DFT-PBE gives PbOS in P4/nmm (remark: doubtful: it includes the strain energy of another functional's geometry) an energy of formation of -0.16 eV per atom. DFT-PBE gives tetragonal MgAu₂SnS₄ in I4̄ an energy of formation of -0.41 eV per atom. SevenNet-l3i5 (machine-learned potential) predicts that trigonal Zn₃SeTe₂ in P3̄m1 has an energy of formation of -0.25 eV per atom. PET-MAD-S 1.6 (machine-learned potential) predicts that rhombohedral BaHfPBi in R3m has an energy of formation of -1.00 eV per atom. PET-OMAD-S (machine-learned potential) predicts that Ga3AlPSb3 in Cm has an energy of formation of -0.17 eV per atom. PBEsol+D3(BJ) gives trigonal Cd₃Hg₃Se₂Te₄ in P3m1 (remark: doubtful: it includes the strain energy of another functional's geometry) an energy of formation of -0.17 eV per atom. DFT-PBE predicts that cubic Ho₄NiGa₁₂ in Im3̄m has an energy of formation of -0.56 eV per atom. DFT-PBEsol gives HfV3O8 in Immm (remark: doubtful: it includes the strain energy of another functional's geometry) an energy of formation of -2.74 eV per atom. DFT-PBE predicts that orthorhombic TiTa₂Si₆ in C222 has an energy of formation of -0.52 eV per atom. PBE+D3(BJ) predicts that tetragonal Cu₂PbPAs in P4mm (remark: doubtful: it includes the strain energy of another functional's geometry) has an energy of formation of 0.14 eV per atom. DFT (LDA) gives hexagonal K₃Cl₂I in P6̄m2 an energy of formation of -1.95 eV per atom. PBE+D3(BJ) predicts that hexagonal HfMoS₄ in P6̄m2 has an energy of formation of -1.17 eV per atom. DFT-PBE gives tetragonal La₂Fe₃AuSi₄ in P4̄m2 (remark: not the ground state; doubtful: it includes the strain energy of another functional's geometry) an energy of formation of -0.55 eV per atom. PET-MAD-S 1.6 (machine-learned potential) predicts that tetragonal Sn₂Hg₃Se₄Te in I4mm has an energy of formation of -0.23 eV per atom. DFT-PBE predicts that Hf2NbVO8 in Cmm2 (remark: doubtful: it includes the strain energy of another functional's geometry) has an energy of formation of -3.02 eV per atom. DFT (LDA) predicts that rhombohedral ZnPbS₂ in R3̄m (remark: doubtful: it includes the strain energy of another functional's geometry) has an energy of formation of -0.57 eV per atom.